{"compound": "antipolar orthorhombic Pbca ZrO2 with a titanium cation fraction of 12.5%", "system": "stress-free, one quasi-random Zr28Ti4O64 cell", "method": "r2SCAN+rVV10", "remark": "not checked against measurements", "calculated band gap (counting any defect levels) [eV]": 3.34}
{"compound": "Mg-doped monoclinic ZrO2 (P21/c) with Mg on 3.12% of cation sites and charge-compensating vacancies on 1.56% of O sites", "system": "clamped to the polar phase's (111) plane at +2% biaxial strain, in its own lowest orientation, one quasi-random Zr31MgO63 cell", "method": "DFT (PBEsol)", "remark": "not checked against measurements", "calculated band gap (counting any defect levels) [eV]": 3.62}
{"compound": "yttrium- and gadolinium-doped Pca2_1 Hf0.5Zr0.5O2 with the two dopants on 6.25% and 6.25% of the cation sites respectively and 3.12% of the O sites vacant for charge compensation", "system": "stress-free, one quasi-random Hf14Zr14Y2Gd2O62 cell, uniform polarization reversal with oxygen crossing the cation planes, through Pbcm", "method": "HSE06 on r2SCAN+rVV10 geometries", "remark": "4f levels left out", "calculated band gap (at the transition state) [eV]": 4.77}
{"compound": "AlN in the wurtzite structure with 25% Mg and 25% Zr cation substitution and sequential dopant filling of adjacent basal planes", "system": "stress-free, Al24Mg12Zr12N48 cell", "method": "DFT (r2SCAN)", "remark": "the same calculation in HSE06 missed its lab check", "calculated band gap (counting any defect levels) [eV]": 2.16}
{"compound": "3-layer stack of GaSe in AbbA CaaC AccA stacking", "system": "sites lettered from the bottom, anions in capitals", "method": "HSE06 on r2SCAN+rVV10 geometries", "remark": "not checked against measurements", "calculated band gap [eV]": 2.25}
{"compound": "GaN (wurtzite), Li content 2.08% and Zr content 4.17% of cation sites", "system": "stress-free, one quasi-random Ga45Zr2LiN48 cell, lowest unconstrained path found for polarization reversal in 48 formula units", "method": "HSE06 on r2SCAN+rVV10 geometries", "calculated band gap (at the transition state) [eV]": 2.82}
{"compound": "wurtzite GaN doped with 2.08% B on the cation sites", "system": "stress-free, one quasi-random Ga47BN48 cell", "method": "hybrid DFT (HSE06)", "remark": "this method missed its lab check", "calculated band gap (counting any defect levels) [eV]": 3.28}
{"compound": "ZrO2 in the tetragonal P42/nmc structure with Al replacing 6.25% of the cations, charge-balanced by vacancies on 1.56% of the O sites", "system": "clamped to the polar phase's (001) plane at -1% biaxial strain, in its own lowest orientation, one quasi-random Zr30Al2O63 cell", "method": "DFT (PBEsol)", "remark": "not checked against measurements", "calculated band gap (counting any defect levels) [eV]": 3.88}
{"compound": "polar orthorhombic (Pca21) ZrO2 with Y on 6.25% of the cation sites and Ta on 6.25% of the cation sites", "system": "stress-free, one quasi-random Zr28Y2Ta2O64 cell, uniform polarization reversal with the polar and spacer layers swapping roles", "method": "HSE06 on r2SCAN+rVV10 geometries", "remark": "the band's highest image may be no saddle; another path to the same state is lower", "calculated band gap (at the transition state) [eV]": 5.81}
{"compound": "tetragonal (P42/nmc) Hf0.5Zr0.5O2 with uncompensated vacancies on 1.56% of the O sites", "system": "stress-free, one quasi-random Hf16Zr16O63 cell", "method": "hybrid DFT (HSE06)", "remark": "not checked against measurements", "calculated band gap (counting any defect levels) [eV]": 2.30}
{"compound": "polar orthorhombic (Pca21) ZrO2 with Ni on 9.38% of the cation sites and compensating vacancies on 4.69% of the O sites", "system": "stress-free, one quasi-random Zr29Ni3O61 cell, lowest unconstrained path found for polarization reversal in 32 formula units", "method": "HSE06 on r2SCAN+rVV10 geometries", "calculated band gap (at the transition state) [eV]": 4.42}
{"compound": "cubic rocksalt (B1) ZnO with 33.3% calcium substitution on the cation sublattice", "system": "stress-free, one quasi-random Zn32Ca16O48 cell", "method": "HSE06 on r2SCAN+rVV10 geometries", "remark": "this method missed its lab check", "calculated band gap (counting any defect levels) [eV]": 3.53}
{"compound": "perovskite (SrZrO3)_8 containing 4 substitutional Ba at Sr positions", "system": "one quasi-random cell, stress-free, space group Pmm2", "method": "DD-PBE0 on r2SCAN+rVV10 geometries", "remark": "not checked against measurements", "calculated band gap [eV]": 5.39}
{"compound": "Nd-doped monoclinic HfO2 (P21/c) with Nd on 6.25% of cation sites and charge-compensating vacancies on 1.56% of O sites", "system": "stress-free, one quasi-random Hf30Nd2O63 cell", "method": "HSE06 on r2SCAN+rVV10 geometries", "remark": "not checked against measurements; 4f levels left out", "calculated band gap (counting any defect levels) [eV]": 5.05}
{"compound": "TiO2 in the rutile structure with Al on 1 of the Ti sites and F on 1 of the O sites in 8 formula units", "system": "lowest arrangement found, (001) film at +2% biaxial strain, space group Cm", "method": "DFT (PBEsol)", "remark": "not checked against measurements", "calculated band gap [eV]": 2.13}
{"compound": "AlN (wurtzite), Ca content 4.17% and V content 2.08% of cation sites", "system": "stress-free, one quasi-random Al45Ca2VN48 cell, uniform polarization reversal through the layered hexagonal structure", "method": "HSE06 on r2SCAN+rVV10 geometries", "calculated band gap (at the transition state) [eV]": 1.69}
{"compound": "polar orthorhombic (Pca21) ZrO2 with Ge on 6.25% of the cation sites", "system": "(111) film at -1% biaxial strain, one quasi-random Zr30Ge2O64 cell", "method": "HSE06 on r2SCAN+rVV10 geometries", "remark": "not checked against measurements", "calculated band gap (counting any defect levels) [eV]": 5.44}
{"compound": "monoclinic ZrO2, space group P21/c, with Ge substituted on 12.5% of the cation sublattice", "system": "stress-free, one quasi-random Zr28Ge4O64 cell", "method": "HSE06 on r2SCAN+rVV10 geometries", "remark": "not checked against measurements; the monoclinic phase is strongly distorted", "calculated band gap (counting any defect levels) [eV]": 5.17}
{"compound": "polar orthorhombic (Pca21) ZrO2 with Ti on 6.25% of the cation sites", "system": "clamped to the polar phase's (111) plane at 0% biaxial strain, in its own lowest orientation, one quasi-random Zr30Ti2O64 cell", "method": "r2SCAN+rVV10", "remark": "not checked against measurements", "calculated band gap (counting any defect levels) [eV]": 3.42}
{"compound": "a stack of MoSe2, WSe2 and WSe2 (bottom to top) in AbA BaB AcA stacking", "system": "sites lettered from the bottom, anions in capitals, strained to a common lattice", "method": "HSE06 on r2SCAN+rVV10 geometries", "remark": "not checked against measurements", "calculated band gap [eV]": 1.53}
{"compound": "rutile-type TiO2 with 2 substitutional Sc on the Ti sublattice and 1 vacancy on the O sublattice per 8-formula-unit cell", "system": "lowest arrangement found, (110) film clamped to the lattice of MoO2, space group Cm", "method": "DD-PBE0 on r2SCAN+rVV10 geometries", "remark": "not checked against measurements; for one orientation of the dopants", "calculated band gap [eV]": 4.32}
{"compound": "polar orthorhombic (Pca21) HfO2 with Sr on 3.12% of the cation sites and compensating vacancies on 1.56% of the O sites", "system": "(111) film at +2% biaxial strain, one quasi-random Hf31SrO63 cell, lowest unconstrained path found for polarization reversal in 32 formula units", "method": "HSE06 on r2SCAN+rVV10 geometries", "calculated band gap (at the transition state) [eV]": 5.62}
{"compound": "polar o-ZrO2 with 6.25% of the cations replaced by Ga and 1.56% of the O sites left vacant as compensation", "system": "(001) film at +2% biaxial strain, one quasi-random Zr30Ga2O63 cell", "method": "HSE06 on r2SCAN+rVV10 geometries", "remark": "not checked against measurements", "calculated band gap (counting any defect levels) [eV]": 5.03}
{"compound": "polar orthorhombic (Pca21) Hf0.5Zr0.5O2 with Mg on 6.25% of the cation sites and compensating vacancies on 3.12% of the O sites", "system": "(111) film at +2% biaxial strain, one quasi-random Hf15Zr15Mg2O62 cell", "method": "DFT-LDA", "remark": "not checked against measurements", "calculated band gap (counting any defect levels) [eV]": 3.80}
{"compound": "a parallel bilayer of PtSe2 on HfSe2 in AbC AbC stacking", "system": "sites lettered from the bottom, anions in capitals, strained to a common lattice", "method": "DFT-LDA", "remark": "not checked against measurements", "calculated band gap [eV]": 0.22}
{"compound": "wz-AlN with In on 25% of all cation sites, added plane by plane to adjacent (0001) layers", "system": "stress-free, Al36In12N48 cell", "method": "hybrid DFT (HSE06)", "remark": "this method missed its lab check", "calculated band gap (counting any defect levels) [eV]": 2.68}
{"compound": "Hf0.5Zr0.5O2:La,Si (antipolar Pbca, La = 12.5% of cations, Si = 6.25% of cations, compensating V_O = 3.12% of O sites)", "system": "stress-free, one quasi-random Hf13Zr13La4Si2O62 cell", "method": "r2SCAN+rVV10", "remark": "not checked against measurements", "calculated band gap (counting any defect levels) [eV]": 4.25}
{"compound": "MoSe2 (bottom)/H-WSTe (top) bilayer with AbA CaC stacking and S-W-Te planes in ascending order", "system": "sites lettered from the bottom, anions in capitals, strained to a common lattice", "method": "HSE06 on r2SCAN+rVV10 geometries", "remark": "not checked against measurements", "calculated band gap [eV]": 1.11}
{"compound": "wurtzite Al0.83Sc0.17N with In on 2.08% of the cation sites", "system": "stress-free, one quasi-random Al39Sc8InN48 cell, lowest unconstrained path found for polarization reversal in 48 formula units", "method": "HSE06 on r2SCAN+rVV10 geometries", "calculated band gap (at the transition state) [eV]": 4.41}
{"compound": "Mg+Si co-substituted rocksalt GaN (cation-site fractions: 8.33% Mg, 8.33% Si)", "system": "stress-free, one quasi-random Ga40Mg4Si4N48 cell", "method": "HSE06 on r2SCAN+rVV10 geometries", "remark": "this method missed its lab check", "calculated band gap (counting any defect levels) [eV]": 2.38}
{"compound": "rutile-type TiO2 with 2 substitutional Y on the Ti sublattice and 1 vacancy on the O sublattice per 8-formula-unit cell", "system": "lowest arrangement found, (110) film clamped to the lattice of MoO2, space group P1", "method": "HSE06 on r2SCAN+rVV10 geometries", "remark": "not checked against measurements; the rutile cell is partly reconstructed; functionals give different space groups; for one orientation of the dopants", "calculated band gap [eV]": 4.22}
{"compound": "polar orthorhombic (Pca21) Hf0.5Zr0.5O2 with Sc on 6.25% of the cation sites and compensating vacancies on 1.56% of the O sites", "system": "(001) film at +2% biaxial strain, one quasi-random Hf15Zr15Sc2O63 cell", "method": "HSE06 on r2SCAN+rVV10 geometries", "remark": "not checked against measurements", "calculated band gap (counting any defect levels) [eV]": 5.00}